Relaxed structures from a DFT study of Zn substituting for Al at the coincidence interface of Al-terminated θ-CuAl2(001) with TiN(001)

They can include metastable forms and reference structures, such as a clean host or a free molecule. Learned potentials proposed many of the starting structures, and made any amorphous part.

A periodic cell (Al47Cu24N32Ti32Zn), relaxed in r2SCAN with the first 28 atoms held:
136
Lattice="6.0007 6.0007 0 -6.0007 6.0007 0 0 0 23.5933" pbc="T T T"
N 0.002 0.001 19.098
Ti 1.493 1.511 19.114
N -2.999 3.001 19.098
N 0.002 3.002 19.076
N 3.002 3.002 19.098
Ti -4.49 4.511 19.114
Ti -1.49 4.492 19.114
Ti 1.511 4.511 19.114
N -2.999 6.002 19.076
N 0.002 6.002 19.098
N 3.002 6.002 19.076
Ti -1.508 7.493 19.114
Ti 1.493 7.511 19.114
Ti 4.493 7.493 19.114
N 0.002 9.002 19.076
Ti -1.49 10.494 19.114
Cu 0.002 0.001 21.013
Cu -2.999 3.001 21.013
Cu 3.002 3.002 21.013
Cu 0.002 6.002 21.013
Al 0.997 2.007 22.212
Al -0.994 3.996 22.212
Al -3.994 5.007 22.212
Al 2.007 5.007 22.212
Al -2.004 6.997 22.212
Al 3.997 6.997 22.212
Al 0.997 8.007 22.212
Al -0.994 9.998 22.212
Al -0.956 2.041 1.018
Al 0.956 3.957 1.016
Al -2.043 5.043 1.016
Al 3.959 5.043 1.018
Al -3.957 6.962 1.019
Al 2.044 6.962 1.017
Al -0.955 8.042 1.018
Al 0.955 9.958 1.016
Cu -3 3.001 2.223
Cu 3.001 3.001 2.226
Cu 0 5.999 2.222
Cu 0 12 2.226
Al 0.963 2.031 3.413
Al -0.963 3.965 3.413
Al -3.965 5.033 3.415
Al 2.036 5.035 3.414
Al -2.039 6.963 3.41
Al 3.96 6.962 3.41
Al 0.963 8.033 3.414
Al -0.965 9.967 3.416
Cu 2.997 2.997 4.631
Cu -0.003 6 4.626
Cu 5.997 5.999 4.631
Cu 2.998 8.998 4.626
Al -0.962 2.04 5.825
Al 0.951 3.958 5.823
Al -2.045 5.036 5.824
Al 3.956 5.035 5.833
Al -3.961 6.955 5.825
Al 2.041 6.956 5.825
Al -0.958 8.043 5.827
Al 0.951 9.954 5.824
Cu -0.004 6 7.051
Cu 5.996 5.995 7.051
Cu -3.003 8.997 7.051
Cu 2.998 8.998 7.051
Al 3.936 6.938 8.149
Al 0.935 8.06 8.149
Al 0.933 2.057 8.151
Al -0.954 3.949 8.157
Al -3.95 5.049 8.152
Al 2.049 5.052 8.152
Al -2.063 6.937 8.15
Al -0.96 9.952 8.19
Cu 0.012 0.018 9.542
Cu 2.965 2.971 9.541
Cu -0.007 5.998 9.565
Cu 2.989 8.991 9.564
Zn 4.439 4.546 10.696
Al -1.456 1.543 10.767
Al 1.445 4.444 10.768
Al -1.57 4.556 10.774
Al -4.484 7.47 10.788
Al 1.507 7.48 10.787
Al -1.468 7.552 10.769
Al 1.438 10.456 10.77
N 1.494 1.498 12.747
N -1.509 4.501 12.739
N 1.493 4.501 12.735
N -1.508 7.505 12.736
N 4.492 7.5 12.734
N 1.488 10.501 12.737
Ti -0.004 2.995 12.843
Ti 3.023 3.032 12.842
N 4.495 4.498 12.8
Ti -3.014 6.006 12.844
Ti -0.002 6.003 12.848
Ti 5.96 5.971 12.842
N 1.495 7.498 12.752
Ti 2.991 8.993 12.848
Ti 3.011 5.982 12.85
Ti -0.024 9.017 12.856
Ti -1.503 1.506 14.87
Ti 1.496 1.499 14.873
N -0.005 3 14.891
N 2.995 2.999 14.892
Ti -4.501 4.503 14.871
Ti -1.508 4.502 14.867
Ti 1.489 4.498 14.871
Ti 4.495 4.498 14.916
N -3.006 6 14.891
N -0.004 6 14.893
N 2.993 6.002 14.89
N 5.997 6.002 14.892
Ti -1.508 7.496 14.871
Ti 1.494 7.5 14.876
N -0.003 8.999 14.895
N 2.996 9.002 14.894
Ti -0.001 0.002 17.01
N 1.497 1.503 17.037
Ti -3.001 3 17.006
Ti 0.001 2.999 17.002
Ti 2.998 3 17.009
N -4.5 4.503 17.037
N -1.5 4.5 17.035
N 1.501 4.503 17.037
N 4.501 4.5 17.049
Ti -3.002 6.001 17.001
Ti -0.002 6 17.007
Ti 3.001 6 17.003
N -1.503 7.5 17.037
N 1.497 7.503 17.037
N 4.497 7.5 17.037
Ti 0 9.002 17.004
Cu 0.001 0.002 23.42
Cu -3 3.003 23.419
Cu 3.001 3.002 23.42
Cu 0.001 6.002 23.419

A slab (Al47Cu24N32Ti32Zn), relaxed in r2SCAN with the first 28 atoms held:
136
Lattice="6.0007 6.0007 0 -6.0007 6.0007 0 0 0 34.26" pbc="T T F"
N 0.001 3.001 12.831
N -2.999 6.002 12.831
N 3.002 6.001 12.831
N 0.001 9.002 12.831
N 0.001 0.001 12.852
Ti 1.492 1.51 12.868
N -2.999 3.001 12.852
N 3.002 3.001 12.852
Ti -4.491 4.51 12.868
Ti -1.49 4.492 12.868
Ti 1.51 4.51 12.868
N 0.001 6.001 12.852
Ti -1.508 7.493 12.868
Ti 1.492 7.511 12.868
Ti 4.493 7.492 12.868
Ti -1.49 10.493 12.868
Cu 0.001 0.001 14.768
Cu -2.999 3.001 14.768
Cu 3.002 3.001 14.768
Cu 0.001 6.001 14.768
Al 0.996 2.006 15.966
Al -0.994 3.996 15.966
Al -3.994 5.006 15.966
Al 2.007 5.006 15.966
Al -2.004 6.997 15.966
Al 3.997 6.996 15.966
Al 0.996 8.007 15.966
Al -0.994 9.997 15.966
N -1.5 1.501 6.492
N 1.501 1.501 6.493
N -4.5 4.501 6.492
N -1.499 4.501 6.493
N 1.501 4.501 6.492
N 4.501 4.501 6.493
N -1.5 7.502 6.492
N 1.501 7.502 6.493
Ti 0.001 0.001 6.655
Ti -3 3.001 6.655
Ti 0.001 3.001 6.654
Ti 3.001 3.001 6.655
Ti -3 6.001 6.654
Ti 0.001 6.001 6.655
Ti 3.001 6.001 6.654
Ti 0.001 9.002 6.654
N 0.001 0.001 8.643
N -3 3.001 8.643
N 0.001 3.001 8.63
N 3.001 3.001 8.643
N -3 6.001 8.63
N 0.001 6.001 8.643
N 3.001 6.001 8.63
N 0.001 9.002 8.63
Ti -1.5 1.5 8.662
Ti 1.501 1.502 8.662
Ti -4.499 4.502 8.662
Ti -1.499 4.5 8.662
Ti 1.501 4.502 8.662
Ti 4.501 4.501 8.662
Ti -1.5 7.501 8.662
Ti 1.501 7.502 8.662
Ti 0.001 3.001 10.744
Ti -2.999 6.001 10.745
Ti 3.001 6.001 10.745
Ti 0.001 9.002 10.744
Ti 0.001 0.001 10.752
N 1.5 1.502 10.803
Ti -2.999 3.001 10.752
Ti 3.001 3.001 10.752
N -4.498 4.503 10.803
N -1.498 4.5 10.802
N 1.503 4.503 10.803
Ti 0.001 6.001 10.752
N -1.501 7.5 10.803
N 1.499 7.503 10.802
N 4.5 7.5 10.803
N -1.497 10.5 10.802
Cu -2.999 3 17.174
Cu 3.002 3.001 17.174
Cu -5.999 6.001 17.174
Cu 0.002 6.001 17.174
Al -0.95 2.045 18.354
Al 0.955 3.955 18.353
Al -2.044 5.045 18.352
Al 3.958 5.043 18.354
Al -3.955 6.959 18.354
Al 2.047 6.957 18.353
Al -0.951 8.046 18.353
Al 0.954 9.956 18.354
Cu -2.998 3.001 19.566
Cu -5.999 6 19.57
Cu 0.001 6 19.567
Cu -2.998 9.001 19.569
Al 0.966 2.035 20.744
Al -0.956 3.959 20.74
Al -3.96 5.038 20.739
Al 2.04 5.037 20.739
Al -2.037 6.962 20.739
Al 3.964 6.962 20.739
Al 0.964 8.038 20.742
Al -0.958 9.962 20.742
Cu -2.997 3 21.949
Cu 0 5.999 21.95
Cu -5.998 5.998 21.956
Cu -2.996 9.001 21.955
Al -0.957 2.037 23.147
Al 0.964 3.958 23.147
Al -2.038 5.038 23.146
Al -3.959 6.961 23.149
Al 2.043 6.959 23.147
Al -0.953 8.041 23.147
Al 0.963 9.955 23.148
Al 3.968 5.035 23.154
Cu -2.996 2.996 24.346
Cu 0.006 5.998 24.345
Cu -2.991 8.995 24.354
Cu 0.006 11.993 24.354
Al 0.952 2.049 25.517
Al -0.941 3.944 25.506
Al -3.938 5.039 25.507
Al 2.063 5.046 25.497
Al -2.04 6.94 25.505
Al 3.956 6.939 25.499
Al 0.959 8.042 25.529
Al -0.954 9.957 25.547
Cu -5.973 6.007 26.805
Cu 0.017 5.999 26.808
Cu -3.007 8.976 26.804
Cu 3.004 8.982 26.811
Al 2.16 6.84 27.746
Al -0.917 2.067 27.757
Al 0.935 3.923 27.757
Al -2.049 5.051 27.763
Zn 3.95 5.054 27.784
Al -3.896 6.897 27.756
Al -0.919 8.078 27.753
Al 0.923 9.917 27.752

A slab (Al47Cu24N32Ti32Zn), relaxed in r2SCAN with the first 28 atoms held:
136
Lattice="6.0007 6.0007 0 -6.0007 6.0007 0 0 0 34.26" pbc="T T F"
N 0.001 3.001 12.831
N -2.999 6.002 12.831
N 3.002 6.001 12.831
N 0.001 9.002 12.831
N 0.001 0.001 12.852
Ti 1.492 1.51 12.868
N -2.999 3.001 12.852
N 3.002 3.001 12.852
Ti -4.491 4.51 12.868
Ti -1.49 4.492 12.868
Ti 1.51 4.51 12.868
N 0.001 6.001 12.852
Ti -1.508 7.493 12.868
Ti 1.492 7.511 12.868
Ti 4.493 7.492 12.868
Ti -1.49 10.493 12.868
Cu 0.001 0.001 14.768
Cu -2.999 3.001 14.768
Cu 3.002 3.001 14.768
Cu 0.001 6.001 14.768
Al 0.996 2.006 15.966
Al -0.994 3.996 15.966
Al -3.994 5.006 15.966
Al 2.007 5.006 15.966
Al -2.004 6.997 15.966
Al 3.997 6.996 15.966
Al 0.996 8.007 15.966
Al -0.994 9.997 15.966
N -1.499 1.501 6.493
N 1.501 1.501 6.494
N -4.5 4.501 6.493
N -1.499 4.501 6.494
N 1.501 4.501 6.493
N 4.502 4.501 6.494
N -1.499 7.502 6.492
N 1.501 7.502 6.494
Ti 0.001 0.001 6.656
Ti -3 3.001 6.656
Ti 0.001 3.001 6.654
Ti 3.001 3.001 6.656
Ti -2.999 6.001 6.654
Ti 0.001 6.001 6.656
Ti 3.001 6.001 6.654
Ti 0.001 9.002 6.654
N 0.001 0.001 8.643
N -2.999 3.001 8.643
N 0.001 3.001 8.631
N 3.001 3.001 8.643
N -2.999 6.001 8.631
N 0.001 6.001 8.643
N 3.001 6.002 8.631
N 0.001 9.002 8.63
Ti -1.5 1.5 8.662
Ti 1.501 1.501 8.662
Ti -4.499 4.502 8.663
Ti -1.499 4.501 8.662
Ti 1.502 4.502 8.663
Ti 4.502 4.501 8.662
Ti -1.499 7.501 8.662
Ti 1.501 7.502 8.662
Ti 0.001 3.001 10.745
Ti -2.999 6.001 10.745
Ti 3.002 6.001 10.745
Ti 0.001 9.002 10.744
Ti 0.001 0.001 10.752
N 1.5 1.502 10.803
Ti -2.999 3.001 10.752
Ti 3.002 3.001 10.752
N -4.498 4.503 10.803
N -1.497 4.5 10.803
N 1.503 4.503 10.803
Ti 0.001 6.002 10.752
N -1.501 7.5 10.803
N 1.5 7.503 10.803
N 4.5 7.5 10.803
N -1.497 10.5 10.803
Cu 0.001 0.001 17.173
Cu -2.998 3.001 17.175
Cu 3.002 3.001 17.173
Cu 0.001 6.001 17.175
Al 3.958 5.044 18.349
Al -0.951 2.045 18.354
Al 0.955 3.957 18.354
Al -2.044 5.045 18.353
Al -3.955 6.958 18.352
Al 2.048 6.957 18.352
Al -0.951 8.046 18.354
Al 0.955 9.957 18.353
Cu 0.002 0.001 19.567
Cu -3 3 19.568
Cu 0.002 6.001 19.568
Cu -2.999 9.001 19.566
Al 0.968 2.033 20.743
Al -0.958 3.96 20.74
Al -3.959 5.042 20.741
Al 2.041 5.038 20.74
Al -2.039 6.962 20.74
Al 3.963 6.963 20.74
Al 0.961 8.04 20.742
Al -0.96 9.964 20.736
Cu -2.996 9 21.949
Cu -2.996 3.005 21.95
Cu -5.999 5.998 21.95
Cu -0.001 5.997 21.951
Al -0.957 2.036 23.146
Al 0.967 3.957 23.146
Al 3.957 5.045 23.137
Al -2.048 5.051 23.148
Al 2.039 6.964 23.137
Al -0.957 8.039 23.142
Al 0.964 9.961 23.141
Al -3.98 6.981 23.172
Cu -2.996 3.004 24.346
Cu -0.001 5.998 24.346
Cu -2.983 9.015 24.343
Cu -0.013 11.987 24.345
Zn 0.915 2.087 25.46
Al -0.934 3.939 25.519
Al -3.954 5.057 25.497
Al 2.05 5.056 25.501
Al -2.055 6.957 25.497
Al 3.946 6.954 25.504
Al 0.962 8.041 25.501
Al -0.934 9.938 25.509
Cu -2.973 3.005 26.808
Cu -0.003 5.978 26.808
Cu -2.961 9.015 26.792
Cu -0.015 11.964 26.794
Al -0.878 2.058 27.725
Al 0.951 3.887 27.728
Al -2.141 5.144 27.722
Al 3.885 5.116 27.73
Al -3.99 6.991 27.702
Al -0.901 8.062 27.742
Al 0.945 9.904 27.743
Al 2.049 6.954 27.769

A slab (Al47Cu24N32Ti32Zn), relaxed in r2SCAN with the first 28 atoms held:
136
Lattice="6.0007 6.0007 0 -6.0007 6.0007 0 0 0 34.26" pbc="T T F"
N 0.001 3.001 12.831
N -2.999 6.002 12.831
N 3.002 6.001 12.831
N 0.001 9.002 12.831
N 0.001 0.001 12.852
Ti 1.492 1.51 12.868
N -2.999 3.001 12.852
N 3.002 3.001 12.852
Ti -4.491 4.51 12.868
Ti -1.49 4.492 12.868
Ti 1.51 4.51 12.868
N 0.001 6.001 12.852
Ti -1.508 7.493 12.868
Ti 1.492 7.511 12.868
Ti 4.493 7.492 12.868
Ti -1.49 10.493 12.868
Cu 0.001 0.001 14.768
Cu -2.999 3.001 14.768
Cu 3.002 3.001 14.768
Cu 0.001 6.001 14.768
Al 0.996 2.006 15.966
Al -0.994 3.996 15.966
Al -3.994 5.006 15.966
Al 2.007 5.006 15.966
Al -2.004 6.997 15.966
Al 3.997 6.996 15.966
Al 0.996 8.007 15.966
Al -0.994 9.997 15.966
Zn 5.994 6.003 3.711
N -1.506 1.507 6.499
N 1.508 1.507 6.5
N -4.493 4.495 6.498
N -1.498 4.501 6.493
N 1.501 4.502 6.492
N 4.495 4.495 6.5
N -1.499 7.502 6.492
N 1.501 7.501 6.493
Ti 0.001 0.001 6.628
Ti -2.999 3.001 6.657
Ti 0.001 3.004 6.652
Ti 3.002 3.001 6.657
Ti -2.996 6.002 6.652
Ti 0.001 6.001 6.655
Ti 2.998 6.001 6.652
Ti 0.001 8.998 6.652
N 0.001 0.001 8.641
N -2.999 3.001 8.643
N 0.001 3.001 8.629
N 3.002 3.001 8.643
N -2.999 6.001 8.629
N 0.001 6.001 8.642
N 3.002 6.002 8.63
N 0.001 9.002 8.63
Ti -1.492 1.493 8.658
Ti 1.494 1.495 8.658
Ti -4.506 4.509 8.658
Ti -1.499 4.5 8.662
Ti 1.502 4.501 8.663
Ti -1.5 7.502 8.663
Ti 1.502 7.503 8.662
Ti -1.491 10.508 8.658
Ti 0.001 3.002 10.744
Ti -2.998 6.001 10.744
Ti 3.001 6.002 10.745
Ti 0.002 9.001 10.745
Ti 0.002 0 10.755
N 1.5 1.503 10.802
Ti -2.999 3.002 10.754
Ti 3.002 3.001 10.753
N -4.497 4.502 10.802
N -1.497 4.5 10.802
N 1.503 4.503 10.803
Ti 0.001 6.002 10.752
N -1.501 7.5 10.802
N 1.5 7.503 10.802
N 4.5 7.5 10.802
N -1.498 10.5 10.802
Cu 0.001 0 17.174
Cu -2.999 3 17.176
Cu 3.002 3.001 17.174
Cu 0.002 6 17.177
Al -0.952 2.045 18.357
Al 0.955 3.954 18.357
Al -2.045 5.044 18.355
Al 3.961 5.039 18.357
Al -3.955 6.958 18.356
Al 2.043 6.959 18.359
Al -0.951 8.045 18.357
Al 0.953 9.955 18.355
Cu -2.998 3.001 19.568
Cu -5.999 6 19.566
Cu 0 5.999 19.569
Cu -2.998 8.998 19.568
Al 0.968 2.032 20.747
Al -0.955 3.957 20.748
Al -3.962 5.034 20.745
Al 2.037 5.035 20.744
Al -2.036 6.961 20.748
Al 3.965 6.963 20.742
Al -0.953 9.957 20.74
Al 0.964 8.036 20.76
Cu -2.994 3 21.955
Cu -0.002 5.995 21.958
Cu -2.995 8.999 21.955
Cu 0.003 11.997 21.953
Al -0.956 2.035 23.141
Al 0.967 3.959 23.146
Al 3.97 5.031 23.148
Al -2.034 5.034 23.166
Al -3.953 6.955 23.154
Al 2.046 6.954 23.154
Al -0.946 8.043 23.156
Al 0.957 9.945 23.151
Cu 0.004 11.987 24.347
Cu 0.019 5.995 24.362
Cu -2.986 8.996 24.35
Cu 3.006 8.985 24.357
Al 0.941 2.054 25.5
Al -0.955 3.954 25.533
Al -3.947 5.042 25.504
Al 2.078 5.037 25.491
Al -2.039 6.95 25.507
Al 3.967 6.923 25.481
Al 0.939 8.063 25.53
Al -1.011 10.009 25.619
Cu 0.015 0.028 26.789
Cu 2.966 2.983 26.793
Cu 0.022 6.022 26.832
Cu 2.978 8.991 26.822
Al 2.286 6.731 27.664
Al -0.943 2.068 27.774
Al 0.908 3.913 27.764
Al -2.065 5.071 27.783
Al -3.93 6.925 27.785
Al -0.941 8.101 27.762
Al 0.898 9.94 27.757
